Simulation summary

When the gas-phase ion-pair formation e⁻ + EtNH2 → C2H5⁺ + NH2⁻ + e⁻ (parent molecule: ethylamine) is calculated with B2GP-PLYP-D3(BJ)//ωB97X-D3(BJ) (remark: not checked against measurements), the thermochemical onset at 0 K is 10.93 eV. When an O atom (bonded to 4 Zn; 3.26 Å from the defect) at an O vacancy (charge 0; the missing O was bonded to 1 In and 3 Zn; nearest metals Zn at 1.8 Å, Zn at 1.8 Å, Zn at 1.8 Å, In at 2.2 Å and Zn at 3.1 Å) in amorphous In-Zn-O with In:Zn = 1:3 is calculated with LAK on r²SCAN geometries (remark: such values missed their lab check; a learned potential made the glass; includes a lasting rearrangement of the glass), the ¹⁷O quadrupolar coupling constant C_Q is -2.18 MHz. We ran LAK on r²SCAN geometries on P-doped SiGe (F-43m, 2.2×10²⁰ cm⁻³, 0.926% of Ge sites substituted) (non-SOC calculation, ordered alloy host at its undoped r2SCAN lattice constants, periodic neutral impurity array) (remark: not checked against measurements) and found that its height of the Fermi level above the conduction band bottom for rigid-band doping of the pure crystal to the same free-electron density is 0.103 eV and its density of states at E_F with the host bands unperturbed and E_F shifted to give the same electron concentration is 3.3e+21 per eV per cm³. We ran transition-state theory with Eckart tunneling on ωB97M-V//ωB97X-D3(BJ) on SiHCl3 + SiCl2 → SiHCl2SiCl3 (insertion, gas phase) (remark: this method missed its lab check on rates; may be far slower at low pressure) and found that its base-10 logarithm of the limiting high-pressure rate constant k_∞ in cm³ molecule⁻¹ s⁻¹ at 100 °C is -22.7, its base-10 logarithm of the limiting high-pressure rate constant k_∞ in cm³ molecule⁻¹ s⁻¹ at 200 °C is -21.1, its base-10 logarithm of the limiting high-pressure rate constant k_∞ in cm³ molecule⁻¹ s⁻¹ at 300 °C is -20.0 and its base-10 logarithm of the limiting high-pressure rate constant k_∞ in cm³ molecule⁻¹ s⁻¹ at 400 °C is -19.2. When the etch step (*N)2(*NH)SiF + H2S(g) → (*N)2SiF(SH)···*NH2 (H2S adding across the Si-N back bond (to *NH)) on NH2/NH-terminated β-Si3N4(0001) (6.0 NH2/nm², 6.0 NH/nm²) (lateral cell size: 1.50 nm²) is calculated with transition-state theory on rev-vdW-DF2//r²SCAN+rVV10 (remark: r2SCAN+rVV10 missed its lab check on barriers), the log10(r/s⁻¹) for barrier crossing per vacant site from the gas at 1 Torr and 25 °C is -17.8, the log10(r/s⁻¹) for barrier crossing per vacant site from the gas at 1 Torr and 250 °C is -9.6, the log10(r/s⁻¹) for barrier crossing per vacant site from the gas at 1 Torr and 600 °C is -5.0, the base-10 logarithm of the first-order rate constant in s⁻¹ for reaction of the adsorbed reactant at 25 °C is -12.2, the base-10 logarithm of the first-order rate constant in s⁻¹ for reaction of the adsorbed reactant at 250 °C is -2.4 and the base-10 logarithm of the first-order rate constant in s⁻¹ for reaction of the adsorbed reactant at 600 °C is 2.8. We ran RPBE on C40 TaSi2 (P6222) (remark: not checked against measurements) and found that its (ħω_p,a)² is 10.3 eV² and its (ħω_p,c)² is 15.9 eV². We ran r²SCAN+rVV10 on non-polar orthorhombic (Pbcn) HfO2 with Ba on 6.25% of the cation sites and compensating vacancies on 3.12% of the O sites (stress-free, one quasi-random Hf30Ba2O62 cell) (remark: not checked against measurements) and found that its total energy difference with respect to the polar Pca2_1 polymorph is 65.8 meV per formula unit. When the reaction NH2N* → NH2* + N* on Mo(110) is calculated with harmonic transition-state theory on optB88-vdW//rev-vdW-DF2 (remark: the same calculation in rev-vdW-DF2 missed its lab check on barriers), the base-10 logarithm of the forward reaction rate constant in s⁻¹ at 200 °C is 8.4, the base-10 logarithm of the forward reaction rate constant in s⁻¹ at 300 °C is 9.3, the base-10 logarithm of the forward reaction rate constant in s⁻¹ at 400 °C is 9.9 and the lg(k_rev/s⁻¹) at 300 °C, site-normalised, unit coverages is -8.5. When the loss of H⁻ from SnHI3 on gas-phase electron attachment to leave neutral SnI3 is calculated with B2GP-PLYP-D3(BJ)//ωB97X-D3(BJ) (remark: not checked against measurements), the thermochemical onset at 0 K is 2.03 eV. We ran B3LYP-D4/C-PCM with no outer waters on the water-solvated [Ni(H2P2O7)(H2O)5] complex (octahedral, triplet, ligand bound by 1 phosphoryl O, protonated at phosphoryl O ×2; ligand, in any protonation state: pyrophosphate) and found that its internuclear distance between the most positively charged H and the O bonded to it is 0.974 Å, its E_ZPE is 470.2 kJ mol⁻¹ and its CN of Ni is 6. We ran hybrid DFT (HSE06) on a pair made of substitutional indium and an interstitial iron atom in diamond cubic Si (charge 0, spin 3/2, about C2v symmetry, nucleus: In with 4 Si at 2.51 to 2.62 Å and 1 Fe at 2.74 Å, part of the defect, 2.74 Å from the atom with the most spin) and found that its ∫(ρ↑ − ρ↓) dV over the atom's Voronoi cell is 0.046 electrons, its site-projected net spin of p character (PAW sphere) is 0.050 electrons and its d-projected spin magnetization within the atom's PAW sphere is -0.003 electrons. We ran rev-vdW-DF2 on Cl loss from adsorbed MoO(NH3)Cl4 to give MoO(NH3)Cl3* and Cl* on β-Mo2N(001) with Mo/N termination and found that its TS Mo···Cl distance (bond cleavage) is 3.10 Å, its rigid-slab imaginary frequency at the first-order saddle point, given as a positive number is 89 1/cm, its net Bader charge of the adsorbate at the transition state is -2.21 e and its ΔZPE‡ (forward) is -0.01 eV. When a shorted metal-ferroelectric-metal structure of Pca2_1 HfO2(001) with Re(0001) as top and bottom electrodes (hcp rhenium constrained to the film's in-plane cell, film 8 cationic layers thick, one domain, sharp interfaces, polarization defined against the cubic fluorite parent) is calculated with TASK on r²SCAN+rVV10 geometries (remark: the same calculation in HSE06 missed its lab check; the electrode is strained by up to 5.3%), the electron barrier height for polarization directed away from the interface is 2.01 eV, the φ_Bn at the interface where P points from the film into the electrode is 3.18 eV, the E_F − E_V at the interface that the polarisation points away from is 3.90 eV and the hole Schottky barrier height with polarization pointing toward the interface is 2.74 eV. We ran r²SCAN ΔSCF on r²SCAN+rVV10 geometries on a surface Zr atom (bonded to 6 O, and to F of the adsorbate; 1.4 Å below the adsorbate-free surface's top heavy atom; one of 2 alike) beside reacted F2 (split into 2 × F (on Zr)) on hydroxylated monoclinic ZrO2(-111) surface (4.5 bridging OH/nm²) (adsorbate coverage of 0.75 per nm²) (remark: its lab check passed, but had no case like this; its calibration, in a metal, may not carry over; other products may be lower; less sure for a transition metal in a compound) and found that its Zr 3d5/2 binding energy (referenced to the vacuum level of the adsorbate-free surface, calibrated to one measured line) is 186.30 eV. When wurtzite GaN containing 8.33 at.% boron relative to total cations (stress-free, Ga44B4N48 SQS supercell, one configuration) is calculated with DFT (r2SCAN) (remark: not checked against measurements), the ε_⊥^S (static, E ⊥ c) is 9.81 and the static dielectric constant along c at fixed strain is 11.04. We ran HSE06 (partly with r²SCAN force constants) + T-matrix and Boltzmann transport on substitutional tin on the aluminum site in α-Al2O3 (R-3c, No. 167) (defects of charge +1 at 1 × 10²⁰ cm⁻³, no scattering by free electrons or holes) (remark: the same calculation in r2SCAN missed its lab check on dopants that give free carriers) and found that its average phonon-defect scattering rate at 2 THz due to the mass difference only is 1.2 ns⁻¹, its average phonon-defect scattering rate at 3 THz due to the mass difference only is 11 ns⁻¹, its average phonon-defect scattering rate at 4 THz due to the mass difference only is 99 ns⁻¹, its average phonon-defect scattering rate at 6 THz due to the mass difference only is 140 ns⁻¹, its average phonon-defect scattering rate at 8 THz due to the mass difference only is 76 ns⁻¹ and its average phonon-defect scattering rate at 12 THz due to the mass difference only is 41 ns⁻¹. When gaseous (CH3)2CHNC(CH3)NC(CH3)2 is calculated with ωB97M-V//ωB97X-D3(BJ) (remark: not checked against measurements; the ion is at best metastable), the AEA is -0.33 eV. When substitutional copper on the boron site in c-BP (dopant-favourable growth limit, (Δμ_Cu, Δμ_B) = (-0.08, -0.75) eV with respect to the elements) is calculated with r²SCAN with HSE06 band edges + a polaron self-interaction correction (remark: not checked against measurements), the formation energy at the VBM for charge state -1 is 3.73 eV and the formation energy with the Fermi level at midgap is 2.74 eV. We ran LAK ΔSCF on r²SCAN geometries on the metal atom (of those within 4 Å) whose 1s level changes most at interstitial H (charge +1) in amorphous Ga-Zn oxide (Ga:Zn = 5:1) (remark: not checked against measurements; a learned potential made the glass; some sites include a lasting rearrangement of the glass) and found that its dispersion (1 s.d.) of gallium 2p core-level shifts among the 4 such sites occupied by gallium is 0.29 eV and its dispersion (1 s.d.) of zinc 2p core-level shifts among the 4 such sites occupied by zinc is 0.72 eV. We ran ωB97M-V/SMD//B3LYP-D4 on the aqueous cleavage of the Sn-O bond of Sn(OH)3-OSn(OH)2CH3 (a cluster model of a tin-oxo resist) by HF with H3O⁺ (microsolvated by 3 additional H2O, c(preassociated etchant) = 1 mol/L, entering ligand first adds to the metal center) (remark: this method missed its lab check; the change with temperature is unreliable; the metal has fewer neighbors than in many solids, so may react far more easily than its film; the metal may hold too few waters; ωB97M-V's barriers on metals are below measured ones; forms with a further bridge, which can be much lower, were left out) and found that its ΔG‡ at 80 °C (maximum rise in G from the reactants or any prior minimum) is 46.3 kJ mol⁻¹ and its log10(k_Eyring/s⁻¹) per bond at 80 °C with 1 mol/L pre-associated etchant is 6.0. We ran rev-vdW-DF2 on N(CH3)2 adsorbed on the Rh(111) surface precovered with 6.0 × 10^14 N atoms/cm² (periodic surface cell of 1.01 square nanometres) (remark: this method missed its lab check on clean surfaces; the layer has a lower arrangement that the search missed) and found that its formation energy relative to CH4(g), NH3(g) and H2(g) is 1.61 eV and its change in adsorption energy relative to the clean surface (positive = weaker binding) is 0.48 eV. We ran PBEsol on rescaled r²SCAN geometries on H migration by the interstitial mechanism in TiAl (P4/mmm) (remark: not checked against measurements; run without spin, though r2SCAN would give the crystal moments) and found that its activation barrier for 3D migration neglecting zero-point vibrational energy is 0.86 eV and its activation energy for three-dimensional migration including r2SCAN zero-point energy is 0.86 eV. We ran ωB97M-V/SMD//B3LYP-D4 on the reaction of the HfO2 model cluster Hf(OH)3-OHf(OH)3 with two molecules of HF in water that breaks the Hf–O bond (microsolvated by 3 additional H2O, c(preassociated etchant) = 1 mol/L, entering ligand first adds to the metal center) (remark: this method missed its lab check; includes the metal's uptake of water; the metal may hold too few waters; forms with a further bridge, which can be much lower, were left out) and found that its electronic energy of the third intermediate relative to the separated reactants (with the bond whole and a new group other than water on the metal) is -244.7 kJ/mol, its electronic energy of TS4 (Hf–O bond cleavage) relative to the separated reactants is -236.3 kJ mol⁻¹ and its ΔE_el(separated reactants → product complex) is -267.2 kJ mol⁻¹. We ran HSE06 on r²SCAN+rVV10 geometries on a 5-layer stack of H-MoTe2 in AbA BcB AbA BcB AbA stacking (anion positions in capital letters, lowest atomic plane first) (remark: not checked against measurements) and found that its conduction band edge E_c at 0.60 of the Γ–K distance from the zone center, relative to the vacuum level on the upper side is -3.775 eV, its layer-projected weight of the conduction band minimum (CBM) on layer 1 from the bottom is 9 %, its layer-projected weight of the conduction band minimum (CBM) on layer 2 from the bottom is 22 %, its layer-projected weight of the conduction band minimum (CBM) on layer 3 from the bottom is 38 %, its layer-projected weight of the conduction band minimum (CBM) on layer 4 from the bottom is 22 % and its layer-projected weight of the conduction band minimum (CBM) on layer 5 from the bottom is 9 %.